r2SCAN run on AsLaPd (P-6m2) finished: compression modulus = 99 GPa
PBEsol+DMFT run on AgNiW2 (Pmm2), under 4 GPa finished: largest long-lived d-shell local moment in the paramagnetic state = 0.085 μB, largest instantaneous d-shell magnetic moment = 1.049 μB, quasiparticle mass enhancement = 1.145
r2SCAN run on B1 lanthanum nitride, under 3 GPa finished: unit-cell parameter a = 5.267 angstrom, theoretical density = 6.951 g/cc, ⟨dNN⟩ = 2.634 angstrom, shortest N–neighbor distance in the first coordination shell = 2.634 angstrom, longest center-to-vertex distance in the N coordination polyhedron = 2.634 angstrom, volume strain εV = -2.151 % [expt.: LaN (NaCl type, Fm-3m) at ambient pressure: a = 5.295 Å; LaN (cubic, Fm-3m) at ambient pressure: density 6.73 g/cm³ (298 K)]
GLLB-SC run on AgAlO2 (P63/mmc), +3.6% shear strain between [11-20] and [1-100] (remark: doubtful) finished: mh* (harmonic average over directions) = 2.738 m_0
r2SCAN+D3(BJ) run on TiNb3W3Al (R3), -0.75% uniaxial strain along [11-20] finished: density of states N(E) averaged over approximately EF ± 0.2 eV = 0.555 states/eV per atom
PBEsol+DMFT run on CaRhFeGe2 (I-4m2) finished: calculated band-gap energy = 0.00 eV
PBEsol+U+D3(BJ) run on F4KLa (P4/mmm) finished: calculated band-gap energy = 6.60 eV
r2SCAN run on Ni12Si7V2 (P-3) finished: net magnetic moment μ = 0.27 μB/atom
GW (G0W0@PBEsol) run on Al5InP2Sb4 (Cm) finished: calculated band-gap energy = 0.92 eV
rVV10 run on AlGa7Se8 (P3m1) finished: conduction-band effective mass = 0.08 m_0
PBEsol run on Fe2Pt2V (C2/m), -2% uniaxial deformation along [010] (remark: doubtful) finished: net magnetic moment μ = 0.91 μB/atom
AM05 run on MgIr2Sn2 (P4/nmm) (remark: doubtful) finished: density of states N(E) averaged over approximately EF ± 0.2 eV = 0.300 states/eV per atom
LDA run on CInYb3 (Pm-3m) finished: density of states N(E) averaged over approximately EF ± 0.2 eV = 2.724 states/eV per atom
GAM run on Ca3Ga4Si2 (C2/m), -2% uniaxial deformation along [100] finished: density of states N(E) averaged over approximately EF ± 0.2 eV = 0.328 states/eV per atom
MS-PBEl run on CsMnOsO6 (P-31m) (remark: doubtful: it includes the strain energy of another functional's geometry) finished: energy difference ΔE with respect to the P312 ordered configuration = 156.7 meV/atom
r2SCAN run on MnCo2Mg3 (P4/mmm) finished: theoretical density = 4.248 g/cc, ⟨dNN⟩ = 2.655 angstrom, unit-cell parameter a = 3.272 angstrom, c-axis length = 8.969 angstrom, average first-shell bond length around the Mg site = 2.882 angstrom
BEEF-vdW run on Fe3Ta2Zr (P4/mmm), in the ferromagnetic phase finished: mean atomic volume = 15.0 Å3/atom
LDA run on Mo7Nb (P4/mmm), under 20 GPa finished: density of states N(E) averaged over approximately EF ± 0.2 eV = 0.527 states/eV per atom
r2SCAN+rVV10 run on Cl12ReTe2 (P-1), -1.2% uniaxial deformation along [001] finished: net magnetic moment μ = 0.20 μB/atom
BEEF-vdW run on Al3Ru2 (I4/mmm), under 2.5 GPa finished: mean atomic volume = 13.7 Å3/atom
GFN1-xTB (tight binding) run on Mo2NbSe8W (Imm2) (remark: doubtful: it relaxed to a cell whose proportions differ from the given one's by over 8%) finished: calculated band-gap energy = 0.00 eV
r2SCAN run on Nb4TaW5 (P4/mmm) (remark: doubtful: two programs disagree under PBEsol) finished: n(589 nm) = 2.884, imaginary part of the refractive index at 589 nm = 3.188
LDA run on CsCuSe (Cmcm) (remark: doubtful: it includes the strain energy of another functional's geometry) finished: formation energy per atom = -0.68 eV/atom
PBEsol run on BaHg4La2 (Immm) finished: formation energy per atom = -0.54 eV/atom